BaCa3Se4 in Imma; PET-OMAD-S (machine-learned potential); atomic volume: 28 Å³/atom